First-principles data

Sr<sub>2</sub>Pd<sub>12</sub>P<sub>7</sub> (space group P-3) by DFT (r2SCAN) → volume-normalised absorption cross-section of a small spherical particle in water over 400–700 nm 24 μm²/μm³, volume-normalised absorption cross-section of a small spherical particle in water over 700–1350 nm 5.6 μm²/μm³
NaPt3O4 (space group Pm-3n) by DFT (r2SCAN) → volume-normalised absorption cross-section of a small spherical particle in water over 400–700 nm 19 μm²/μm³, volume-normalised absorption cross-section of a small spherical particle in water over 700–1350 nm 15 μm²/μm³
HoRuB<sub>4</sub> (space group Pbam) by DFT (r2SCAN) → volume-normalised absorption cross-section of a small spherical particle in water over 400–700 nm 11 μm²/μm³, volume-normalised absorption cross-section of a small spherical particle in water over 700–1350 nm 5.8 μm²/μm³
ordered La<sub>3</sub>GeSe<sub>0.5</sub>S<sub>1.5</sub> (space group C2/m) by r²SCAN+rVV10 → volume-normalised absorption cross-section of a small spherical particle in water over 400–700 nm 17 μm²/μm³, volume-normalised absorption cross-section of a small spherical particle in water over 700–1350 nm 11 μm²/μm³
Sr<sub>8</sub>P<sub>5</sub>Te (space group I-4) by r²SCAN+rVV10 → volume-normalised absorption cross-section of a small spherical particle in water over 400–700 nm 3.8 μm²/μm³, volume-normalised absorption cross-section of a small spherical particle in water over 700–1350 nm 3.3 μm²/μm³
Zn8Ga (space group I4/mmm) by DFT (r2SCAN) → volume-normalised absorption cross-section of a small spherical particle in water over 400–700 nm 6.8 μm²/μm³, volume-normalised absorption cross-section of a small spherical particle in water over 700–1350 nm 0.30 μm²/μm³
Ca<sub>2</sub>LaY (space group P4mm) by DFT (r2SCAN) → volume-normalised absorption cross-section of a small spherical particle in water over 400–700 nm 33 μm²/μm³, volume-normalised absorption cross-section of a small spherical particle in water over 700–1350 nm 5.7 μm²/μm³
Mo12Ga2AlSi (space group Pmmm) by DFT (r2SCAN) → volume-normalised absorption cross-section of a small spherical particle in water over 400–700 nm 8.9 μm²/μm³, volume-normalised absorption cross-section of a small spherical particle in water over 700–1350 nm 3.4 μm²/μm³
LaPtZn (space group Pnma) by DFT (r2SCAN) → volume-normalised absorption cross-section of a small spherical particle in water over 400–700 nm 20 μm²/μm³, volume-normalised absorption cross-section of a small spherical particle in water over 700–1350 nm 5.6 μm²/μm³
IrPd<sub>2</sub>In<sub>4</sub> (space group I4/mmm) by DFT (r2SCAN) → volume-normalised absorption cross-section of a small spherical particle in water over 400–700 nm 20 μm²/μm³, volume-normalised absorption cross-section of a small spherical particle in water over 700–1350 nm 9.1 μm²/μm³
Au<sub>3</sub>Zn (R2) by DFT (r2SCAN) → volume-normalised absorption cross-section of a small spherical particle in water over 400–700 nm 21 μm²/μm³, volume-normalised absorption cross-section of a small spherical particle in water over 700–1350 nm 1.6 μm²/μm³
La2Pd6SnB (space group R-3m) by DFT (r2SCAN) → volume-normalised absorption cross-section of a small spherical particle in water over 400–700 nm 19 μm²/μm³, volume-normalised absorption cross-section of a small spherical particle in water over 700–1350 nm 7.1 μm²/μm³
NiRhCuIn (space group F-43m) by DFT (r2SCAN) → volume-normalised absorption cross-section of a small spherical particle in water over 400–700 nm 21 μm²/μm³, volume-normalised absorption cross-section of a small spherical particle in water over 700–1350 nm 5.2 μm²/μm³
La<sub>5</sub>Cu (space group P4/mmm) by DFT (r2SCAN) → volume-normalised absorption cross-section of a small spherical particle in water over 400–700 nm 16 μm²/μm³, volume-normalised absorption cross-section of a small spherical particle in water over 700–1350 nm 4.1 μm²/μm³
Mg8GaSn2 (space group C2/m) by DFT (r2SCAN) → volume-normalised absorption cross-section of a small spherical particle in water over 400–700 nm 8.6 μm²/μm³, volume-normalised absorption cross-section of a small spherical particle in water over 700–1350 nm 3.6 μm²/μm³
MgRhIr<sub>2</sub> (space group Imma) by DFT (r2SCAN) → volume-normalised absorption cross-section of a small spherical particle in water over 400–700 nm 13 μm²/μm³, volume-normalised absorption cross-section of a small spherical particle in water over 700–1350 nm 2.5 μm²/μm³